1. Ti3TaIn2 intermetallic in P4/mmm, (1 1 0) slab, 9.3 Å film: r²SCAN specific surface energy 1.80 J/m2
2. (11-20)-oriented Sc2NS surface in P6_3/mmc, 8.3 Å film: optPBE-vdW (remark: doubtful: it includes the strain energy of another functional's geometry) specific surface energy 1.69 J/m2
3. zirconium rhodium copper silicide (ZrRhCuSi2) in I-4m2, (1 0 0) slab, 7.5 Å film: PBEsol specific surface energy 2.32 J/m2
4. magnesium tin iron fluoride (MgSnFeF6) in C2, (1 0 0) slab, 5.3 Å film: PET-OMat-S (machine-learned potential) specific surface energy 0.37 J/m2